AuSr2Si3 (space group Fmmm, #69)
functional: r²SCAN
mean atomic volume: 23.6 Å³/atom